r2SCAN predicts that RbScS2 (#166) has a mean Bader basin volume (Rb) of 26.0 Å³, a mean Bader basin volume (Sc) of 10.4 Å³ and a mean Bader basin volume (S) of 30.5 Å³.

r2SCAN+rVV10 gives Ba2CdP2 (#36) a mean Bader basin volume (Ba) of 28.7 Å³, a mean Bader basin volume (Cd) of 22.4 Å³ and a mean Bader basin volume (P) of 35.7 Å³.

r2SCAN gives Ba2Pd4AgSn3 (#115) a mean Bader basin volume (Ba) of 26.2 Å³, a mean Bader basin volume (Pd) of 23.8 Å³, a mean Bader basin volume (Ag) of 21.8 Å³ and a mean Bader basin volume (Sn) of 24.1 Å³.

r2SCAN gives Mn2Co5SiB2 (#127) a mean Bader basin volume (Mn) of 9.9 Å³, a mean Bader basin volume (Co) of 10.7 Å³, a mean Bader basin volume (Si) of 10.8 Å³ and a mean Bader basin volume (B) of 7.3 Å³.

r2SCAN+U gives InPuF6 (#225) a mean Bader basin volume (In) of 11.2 Å³, a mean Bader basin volume (Pu) of 19.6 Å³ and a mean Bader basin volume (F) of 17.6 Å³.

r2SCAN predicts that LiYBe2H8 (#164) has a mean Bader basin volume (Li) of 3.6 Å³, a mean Bader basin volume (Y) of 14.0 Å³, a mean Bader basin volume (Be) of 2.1 Å³ and a mean Bader basin volume (H) of 11.3 Å³.

r2SCAN gives MgPd4Ag3 (I4/mmm) a mean Bader basin volume (Mg) of 5.5 Å³, a mean Bader basin volume (Pd) of 18.2 Å³ and a mean Bader basin volume (Ag) of 16.3 Å³.

r2SCAN predicts that MnNi2 (#12) has a mean Bader basin volume (Mn) of 10.6 Å³ and a mean Bader basin volume (Ni) of 12.1 Å³.

r2SCAN predicts that Sc8CoGa3 (#186) has a mean Bader basin volume (Sc) of 13.3 Å³, a mean Bader basin volume (Co) of 32.1 Å³ and a mean Bader basin volume (Ga) of 34.0 Å³.

r2SCAN predicts that Cr4CoIr3 (#139) has a mean Bader basin volume (Cr) of 9.8 Å³, a mean Bader basin volume (Co) of 12.1 Å³ and a mean Bader basin volume (Ir) of 17.9 Å³.

r2SCAN+rVV10 gives SrCa2ZnSe4 (#63) a mean Bader basin volume (Sr) of 20.2 Å³, a mean Bader basin volume (Ca) of 13.6 Å³, a mean Bader basin volume (Zn) of 13.9 Å³ and a mean Bader basin volume (Se) of 36.5 Å³.

r2SCAN predicts that CrTi6S12 (#12) has a mean Bader basin volume (Cr) of 10.2 Å³, a mean Bader basin volume (Ti) of 8.9 Å³ and a mean Bader basin volume (S) of 24.1 Å³.

r2SCAN+U predicts that MnTiSnO6 (#102) has a mean Bader basin volume (Mn) of 6.7 Å³, a mean Bader basin volume (Ti) of 6.8 Å³, a mean Bader basin volume (Sn) of 9.7 Å³ and a mean Bader basin volume (O) of 12.0 Å³.

r2SCAN gives Sc3PdO (Cmcm) a mean Bader basin volume (Sc) of 12.2 Å³, a mean Bader basin volume (Pd) of 31.7 Å³ and a mean Bader basin volume (O) of 12.8 Å³.

r2SCAN gives CuSc2InS4 (#63) a mean Bader basin volume (Cu) of 12.1 Å³, a mean Bader basin volume (Sc) of 10.5 Å³, a mean Bader basin volume (In) of 24.1 Å³ and a mean Bader basin volume (S) of 26.0 Å³.

r2SCAN gives BaScO3 (#221) a mean Bader basin volume (Ba) of 22.6 Å³, a mean Bader basin volume (Sc) of 8.1 Å³ and a mean Bader basin volume (O) of 14.1 Å³.

r2SCAN predicts that NbIrCuIn (F-43m) has a mean Bader basin volume (Nb) of 13.8 Å³, a mean Bader basin volume (Ir) of 21.8 Å³, a mean Bader basin volume (Cu) of 12.9 Å³ and a mean Bader basin volume (In) of 15.4 Å³.

r2SCAN gives SrLaAg3 (Cmcm) a mean Bader basin volume (Sr) of 20.7 Å³, a mean Bader basin volume (La) of 28.0 Å³ and a mean Bader basin volume (Ag) of 29.9 Å³.

r2SCAN gives RbCaCuH4 (#11) a mean Bader basin volume (Rb) of 29.4 Å³, a mean Bader basin volume (Ca) of 13.9 Å³, a mean Bader basin volume (Cu) of 16.9 Å³ and a mean Bader basin volume (H) of 11.7 Å³.

r2SCAN predicts that CaNi6Ga6 (Immm) has a mean Bader basin volume (Ca) of 11.8 Å³, a mean Bader basin volume (Ni) of 12.8 Å³ and a mean Bader basin volume (Ga) of 14.3 Å³.

r2SCAN gives Li4InRh3O8 (R-3m) a mean Bader basin volume (Li) of 3.1 Å³, a mean Bader basin volume (In) of 10.9 Å³, a mean Bader basin volume (Rh) of 11.8 Å³ and a mean Bader basin volume (O) of 12.1 Å³.

r2SCAN+U gives Ag3Mn4ZrO12 (Im-3) a mean Bader basin volume (Ag) of 14.5 Å³, a mean Bader basin volume (Mn) of 7.0 Å³, a mean Bader basin volume (Zr) of 10.5 Å³ and a mean Bader basin volume (O) of 10.4 Å³.

r2SCAN gives CaRh2IrGa4 (#166) a mean Bader basin volume (Ca) of 14.6 Å³, a mean Bader basin volume (Rh) of 20.5 Å³, a mean Bader basin volume (Ir) of 18.2 Å³ and a mean Bader basin volume (Ga) of 15.4 Å³.

r2SCAN gives CoNiCu (#156) a mean Bader basin volume (Co) of 10.8 Å³, a mean Bader basin volume (Ni) of 11.0 Å³ and a mean Bader basin volume (Cu) of 11.0 Å³.